When the reaction Ga(Me2amd)2* + F* + H(Me2amd)(g) → Ga(Me2amd)3* + HF(g) (Me2amd = N,N'-dimethylacetamidinate) at a top Ga atom (originally bonded to 6 F) on GaF3(01-12) at its sixfold site (2.01 nm² cell) is calculated with HSE06-D3(BJ)//r2SCAN+rVV10 (remark: not checked against measurements; a state may be metastable), the reaction energy of the ligand's uptake is 0.93 eV. We ran rev-vdW-DF2//r2SCAN+rVV10 on the reaction Zr(CH3)2* + F* + CH4(g) → Zr(CH3)3* + HF(g) at a top Zr atom (originally bonded to 6 F; already out on the surface, 6.4 Å from its lattice site) on fluorinated monoclinic ZrO2(-111), with 18.0 F per nm² (in a rebuilt form of the surface, 1.33 nm² cell) (remark: not checked against measurements; includes a rearrangement of the surface; the last uptake includes an O atom's return to its site; the surface has many rebuilt forms, and lower ones may exist; the surface is metastable, as it has a lower form) and found that its reaction energy of the ligand's uptake is 2.24 eV. When the reaction Al(acac)* + F* + Sn(acac)2(g) → Al(acac)2* + SnF(acac)(g) at a top Al atom (originally bonded to 3 F and 3 O) on α-Al2O3(0001) slab with a fluorinated surface holding 10.2 F per nm² (1.37 nm² cell of a rebuilt version of the surface) is calculated with ωB97M-V//r2SCAN+rVV10 (remark: not checked against measurements; crowded by its periodic images; the surface has many rebuilt forms, and lower ones may exist), the reaction energy of the ligand's uptake is -0.77 eV. When the reaction NiCl2* + NH3(g) → NiCl2(NH3)* at a top Ni atom (originally bonded to 5 O) on (100)-oriented NiO with a clean surface (cell area 1.38 nm²) is calculated with rev-vdW-DF2//r2SCAN+rVV10 (remark: not checked against measurements), the reaction energy of the ligand's uptake is -0.94 eV. When the reaction Y(CH3)* + F* + Al(CH3)3(g) → Y(CH3)2* + AlF(CH3)2(g) at the added Y atom (originally bonded to 6 F) on YF3(010) with an extra YF3 formula unit (cell area 1.66 nm²) is calculated with HSE06-D3(BJ)//r2SCAN+rVV10 (remark: not checked against measurements), the reaction energy of the ligand's uptake is 0.86 eV. When the reaction AlCl2* + F* + HCl(g) → AlCl3* + HF(g) at a top Al atom (originally bonded to 6 F) on sixfold-coordinated site on the α-AlF3 (01-12) surface (cell area 1.92 nm²) is calculated with rev-vdW-DF2//r2SCAN+rVV10 (remark: not checked against measurements; a state may be metastable), the reaction energy of the ligand's uptake is 1.16 eV. We ran ωB97M-V//r2SCAN+rVV10 on the reaction Zr(C2H5)3* + F* + Zn(C2H5)2(g) → Zr(C2H5)4* + ZnF(C2H5)(g) at a top Zr atom (originally bonded to 6 F) on β-ZrF4 (-111) surface (cell area 1.80 nm²) (remark: not checked against measurements) and found that its reaction energy of the ligand's uptake is 1.58 eV. We ran RPBE//r2SCAN+rVV10 on the reaction Sc(PEt3)* + PEt3(g) → Sc(PEt3)2* at a top Sc atom (originally bonded to 5 F) on ScF3(100) (5-fold-coordinated site) (cell area 1.62 nm²) (remark: not checked against measurements; a state may be metastable; includes a rearrangement of the surface) and found that its reaction energy of the ligand's uptake is 2.79 eV. When the reaction Pb(OCH3)* + F* + Si(CH3)3(OCH3)(g) → Pb(OCH3)2* + SiF(CH3)3(g) at a top Pb atom (originally bonded to 7 F) on β-PbF2 (111) surface (cell area 1.35 nm²) is calculated with r2SCAN+rVV10 (remark: not checked against measurements; may include a rearrangement of the surface), the reaction energy of the ligand's uptake is 0.12 eV. We ran HSE06-D3(BJ)//r2SCAN+rVV10 on the reaction Zr(CF3COO)3* + F* + CF3COOH(g) → Zr(CF3COO)4* + HF(g) at the added Zr atom (originally bonded to 6 F) on β-ZrF4(100) with one added ZrF4 unit (1.54 nm² cell) (remark: not checked against measurements; a state may be metastable) and found that its reaction energy of the ligand's uptake is 0.27 eV. We ran r2SCAN+rVV10 on the reaction ZnBr* + F* + SiBr4(g) → ZnBr2* + SiFBr3(g) at the added Zn atom (originally bonded to 5 F) on ZnF2(110) with an extra ZnF2 formula unit (cell area 1.65 nm²) (remark: not checked against measurements) and found that its reaction energy of the ligand's uptake is -0.97 eV. We ran ωB97M-V//r2SCAN+rVV10 on the reaction Hf(NMe2)2* + F* + HNMe2(g) → Hf(NMe2)3* + HF(g) at a top Hf atom (originally bonded to 6 F) on a-HfOF2 (cell area 1.39 nm²) (remark: not checked against measurements; one site of one small amorphous model) and found that its reaction energy of the ligand's uptake is 1.16 eV. We ran r2SCAN+rVV10 on the reaction Hf(OCH3)3* + F* + Si(CH3)3(OCH3)(g) → Hf(OCH3)4* + SiF(CH3)3(g) at a top Hf atom (originally bonded to 6 F) on a-HfF4 (cell area 1.39 nm²) (remark: not checked against measurements; a state may be metastable; one site of one small amorphous model) and found that its reaction energy of the ligand's uptake is -0.04 eV. When the reaction Sn* + F* + SiBr4(g) → SnBr* + SiFBr3(g) at a top Sn atom (originally bonded to 5 O and 1 F) on surface-fluorinated rutile-type SnO2(110) with an areal F density of 9.3 nm⁻² (cell area 1.29 nm²) is calculated with RPBE//r2SCAN+rVV10 (remark: not checked against measurements; sensitive to the slab's thickness), the reaction energy of the ligand's uptake is -0.65 eV. We ran HSE06-D3(BJ)//r2SCAN+rVV10 on the reaction Ga* + en(g) → Ga(en)* (en = ethylenediamine) at a top Ga atom (originally bonded to 3 F and 2 O) on fluorinated β-Ga2O3(010), θ(F) = 11.6 nm⁻² (cell area 1.37 nm²) (remark: not checked against measurements; the surface is metastable, as it has a lower form) and found that its reaction energy of the ligand's uptake is -3.22 eV. We ran HSE06-D3(BJ)//r2SCAN+rVV10 on the reaction Pd(NMe3)* + NMe3(g) → Pd(NMe3)2* at a top Pd atom (originally bonded to 4 Cl) on alpha-PdCl2(110) (cell area 1.55 nm²) (remark: not checked against measurements; a state may be metastable) and found that its reaction energy of the ligand's uptake is -0.42 eV. We ran rev-vdW-DF2//r2SCAN+rVV10 on the reaction SnH* + F* + SiH4(g) → SnH2* + SiH3F(g) at a top Sn atom (originally bonded to 6 F) on SnF4(001) (cell area 1.65 nm²) (remark: not checked against measurements; a state may be metastable) and found that its reaction energy of the ligand's uptake is -0.74 eV. We ran HSE06-D3(BJ)//r2SCAN+rVV10 on the reaction Cu(CO)* + CO(g) → Cu(CO)2* at a top Cu atom (originally bonded to 3 Cl) on CuCl(110) (cell area 1.60 nm²) (remark: not checked against measurements; a state may be metastable; the whole slab distorted, so it may not be the real surface) and found that its reaction energy of the ligand's uptake is -0.09 eV. We ran RPBE//r2SCAN+rVV10 on the reaction Cu* + Cl* + HNMe2(g) → Cu(NMe2)* + HCl(g) at a top Cu atom (originally bonded to 4 Cl) on CuCl2(001) (cell area 1.67 nm²) (remark: not checked against measurements; a lower magnetic state may exist; its electronic state is in doubt) and found that its reaction energy of the ligand's uptake is 1.31 eV. When the reaction Ni* + F* + H2(g) → NiH* + HF(g) at a top Ni atom (originally bonded to 5 F) on NiF2(110) (1.20 nm² cell) is calculated with r2SCAN+rVV10 (remark: not checked against measurements), the reaction energy of the ligand's uptake is 1.13 eV. We ran RPBE//r2SCAN+rVV10 on the reaction In* + F* + Htfac(g) → In(tfac)* + HF(g) (tfac = trifluoroacetylacetonate) at a top In atom (originally bonded to 6 F) on InF3(01-12) (cell area 1.17 nm²) (remark: not checked against measurements) and found that its reaction energy of the ligand's uptake is 0.39 eV. When the reaction Sr* + F* + HCOOH(g) → Sr(HCOO)* + HF(g) at a top Sr atom (originally bonded to 7 F) on SrF2(111) (cell area 1.29 nm²) is calculated with ωB97M-V//r2SCAN+rVV10 (remark: not checked against measurements), the reaction energy of the ligand's uptake is 0.16 eV. When the reaction Si(OCH3)* + CH3OH(g) → Si(OCH3)2* + H* (on O) at a top Si atom (originally bonded to 4 O) on amorphous SiO2 containing 1.4 free OH per nm² (cell area 1.45 nm²) is calculated with r2SCAN+rVV10 (remark: not checked against measurements; a state may be metastable; another Si also takes a fifth neighbour, which the equation doesn't show; one patch of a glass that a learned potential made; the site is in a strained three-membered ring; the surface is metastable, as it has a lower form), the reaction energy of the ligand's uptake is -1.09 eV. We ran RPBE//r2SCAN+rVV10 on the reaction Mn(OCH3)* + Cl* + CH3OH(g) → Mn(OCH3)2* + HCl(g) at a top Mn atom (originally bonded to 5 Cl) on MnCl2(10-14) (cell area 1.58 nm²) (remark: not checked against measurements) and found that its reaction energy of the ligand's uptake is 0.62 eV.